Computed values

BAs (F-43m) with Zn on 1.56% of the B sites (5.7×10²⁰ cm⁻³), periodic array of neutral dopants, at the undoped r2SCAN lattice, no spin-orbit coupling | TASK on r²SCAN geometries (remark: the same calculation in HSE06 missed its lab check) | calculated change in the band gap (undoped host with as many holes in jellium): 0.010 eV | optical effective mass (undoped host with as many holes in jellium): 0.292 m_e | unscreened plasma energy (undoped host with as many holes in jellium): 1.64 eV
Al3 Ni1 (Pnma), D0_11 (Fe3C-type), axes ordered c < a < b, [100] tensile loading, lateral stresses relaxed to zero | DFT (PBEsol) (remark: the same calculation in r2SCAN missed its lab check) | ideal tensile strength (first peak of the true stress): 12.1 GPa
Al (Fm-3m), random distribution of W on the Al sublattice, defect-to-lattice-site ratio 2.9:100 | DFT (PBEsol) | root-mean-square displacement of the atoms from their lattice sites: 0.06 Å | largest principal strain against the perfect crystal at equal volume (in any cell, uncertain by up to 2 points): 0.5 %
corundum (Al2O3), In incorporated on the Al sublattice, net spin moment: 1 μB for charge -1, 0 μB for charge -2 | HSE06 hybrid DFT (remark: one charge is never the lowest (negative U)) | transition level above valence band (-1/-2): 7.37 eV | transition level below conduction band (-1/-2): 0.75 eV
bixbyite Y2O3, Al incorporated on the Y sublattice neighboring Al incorporated on the Y sublattice, charge +1, spin 1/2, on the Y site with 6 O at a mean 2.28 Å and the Y site with 6 O at a mean 2.28 Å, about C1 symmetry, nucleus: Y with 6 O at 2.22 to 2.38 Å, 4.68 Å from the atom with the most spin | PBEsol on HSE06 geometries (remark: a lower, rearranged state exists) | net spin on the atom (in its Voronoi cell): 0.005 electrons
the reactant complex of the gas-phase oxidative addition Cu(acac) + SiH2Cl2 → Cu(SiH2Cl)(acac)Cl, singlet; acac: acetylacetonate | ωB97X-D3(BJ) | Si-Cl distance (bond that the reaction breaks): 2.17 Å | Si-Cl Mayer bond order (bond that the reaction breaks): 0.86 | Cu-Si distance (bond that the reaction forms): 3.23 Å | Cu-Si Mayer bond order (bond that the reaction forms): 0.00 | Cu-Cl distance (bond that the reaction forms): 2.23 Å | Cu-Cl Mayer bond order (bond that the reaction forms): 0.54
4H-SiC, Al incorporated on the C sublattice, quasi-cubic (k) C site, total magnetic moment 1 μB for q = +2 and 2 μB for q = +1, metastable configuration for q = +1 | HISS (remark: the same atoms are lower as another defect; the spin is unsure; such values missed their lab check) | relaxation energy (charge +2, from the geometry of charge +1): 0.75 eV | Huang Rhys factor (charge +2, from the geometry of charge +1): 19 | effective phonon energy (charge +2, along the +2/+1 configuration coordinate): 37 meV | relaxation energy (charge +1, from the geometry of charge +2): 1.20 eV | Huang Rhys factor (charge +1, from the geometry of charge +2): 38 | effective phonon energy (charge +1, along the +2/+1 configuration coordinate): 30 meV
amorphous InGaZnO4 (cooled at 3 K/ps), In atom (neighbours O at 2.09, 2.11, 2.13, 2.18 and 2.23 Å; nearest metal Zn at 2.97 Å; 2.16 Å from the defect) at an O vacancy with one H 2.5 Å away (charge 0; as H on metal; the missing O was bonded to 3 In; the metals nearest to the vacant site are In at 2.1 Å, In at 2.1 Å, In at 2.2 Å, Zn at 2.9 Å and Ga at 3.5 Å) | LAK on r²SCAN geometries (remark: a learned potential made the glass; it may ionize in a larger cell; this form is never the stable one in HSE06) | net s spin on the atom (in its PAW sphere): 0.030 electrons | net p spin on the atom (in its PAW sphere): 0.029 electrons | net d spin on the atom (in its PAW sphere): 0.008 electrons
In-Ga-Zn oxide (amorphous, 3:1:1 metal atomic ratio), Ga atom (bonded to 4 O; 3.51 Å from the defect) at interstitial H (charge -1; as a hydroxyl; nearest metals Zn at 2.3 Å, In at 2.4 Å, In at 2.5 Å, In at 3.0 Å and In at 3.2 Å) | HSE06 on r²SCAN geometries (remark: such values missed their lab check; a learned potential made the glass; it may ionize in a larger cell; metals trap two of the electrons, and in HSE06 such forms are almost never as stable as charge +1) | quadrupole coupling C_Q of ⁷¹Ga: 27.3 MHz
diamond (C), Se substitutional, charge +1, spin 1/2, about Cs symmetry, nucleus: Se with 4 C at 1.79 to 1.84 Å, part of the defect and with the most spin | HSE06 hybrid DFT (remark: the isotropic part lacks core polarization; in a test radical the isotropic part was over 25% off the all-electron value) | isotropic ⁷⁷Se hyperfine coupling a: 1547 MHz | axial ⁷⁷Se hyperfine coupling b (A∥ = a + 2b): 151 MHz
amorphous InZnO_x (In/Zn = 5/1), In atom (bonded to 5 O; 3.79 Å from the defect) at an O vacancy holding one H (charge -1; as H on metal; the missing O was bonded to 4 In; nearest metals In at 2.0 Å, In at 2.2 Å, In at 2.3 Å, In at 2.4 Å and Zn at 3.3 Å) | r2SCAN meta-GGA (remark: not checked against measurements; a learned potential made the glass; it may ionize in a larger cell; metals trap two of the electrons, and in HSE06 such forms are almost never as stable as charge +1; without the cell's charged background, about 0.2 eV higher per unit of positive charge; with the core hole its sign may differ) | initial-state In 1s binding-energy shift (relative to its element's mean in the defect-free film): -0.10 eV | initial-state In 1s binding-energy shift (relative to the same atom without the defect): 0.05 eV
aqueous [Ce(CH4N2O)(H2O)7]³⁺, dodecahedral, doublet, ligand bound by 1 carbonyl O; ligand, in any protonation state: urea | ωB97M-V/SMD//B3LYP-D4 with no outer waters | Wiberg bond order from Ce to the ligand's carbonyl O: 0.46 | lowest Wiberg bond order from Ce to water: 0.28 | highest Wiberg bond order from Ce to water: 0.31
SiH3N(CH3)2* → N(CH3)2* + SiH3* on tetragonal MoSi2(112) (Si-terminated) with 19.4 Mo/nm² preadsorbed, cell cross-section 1.24 nm^2 | RPBE//rev-vdW-DF2 (remark: the barrier may be too high, as the path starts above the reactants' lowest state; the surface itself rearranges; the layer rearranges into a higher form than its reference, and a lower one may exist; it binds differently on the clean surface) | energy of the transition state less that on the clean surface, both relative to the gas: -1.32 eV
TiN(100) with each replaced N exchanged for 2 O, 1.4 per nm², starting from the bare surface, recoil ejection of TiO from the surface, collective outward surface-normal recoil of 12.45 eV on TiO with its co-shared ligands, 4 Ti-N and 4 O-Ti substrate bonds, Ti 2.24 Å below the highest atom, 0.71 nm² cell, 0 K, one trajectory | r²SCAN molecular dynamics | largest displacement in the slab (as the TiO comes clear): 1.10 Å
sublimation 1/2 Mn2(C7H12N3)2(C5H5)2(s) → MnC12H17N3(g) (C7H12N3 has SMILES C1CN=C2[N-]CCCN2C1), molecular solid, P-1, 1 f.u. per primitive cell | rev-vdW-DF2 (remark: this method missed its lab check on differences between like compounds; the crystal's bond lengths may be wrong, to judge by measurements; this functional's sublimation energies depend on the pseudopotentials) | static sublimation energy (no vibrations): 161.8 kJ/mol | sublimation enthalpy at 298 K: 156.3 kJ/mol
surface reaction SiH3Cl* → SiH3* + Cl* on silicon-terminated TaSi2(10-12) precovered with 7.9 CH3/nm², cell cross-section 1.53 nm^2 | r²SCAN+rVV10//rev-vdW-DF2 (remark: the same calculation in rev-vdW-DF2 missed its lab check on clean surfaces' barriers; the layer has a lower arrangement that the search missed; the barrier may be far too high, as the path may not begin at the reactant's lowest pose; the saddle has no imaginary mode on a rigid slab; the surface itself rearranges; further bonds break past the saddle) | energy of the transition state relative to the gas-phase reactant: 0.65 eV | energy of the transition state less that on the clean surface, both relative to the gas: 1.42 eV